Calculated properties

O vacancy in amorphous In2O3 (in cells of 150 atoms), 16 electron-trapping sites sampled, Fermi level at the CBM | DD-PBE0 (remark: a learned potential made the glass; not checked against measurements) | fraction of sites with stable charge state +2: 100 %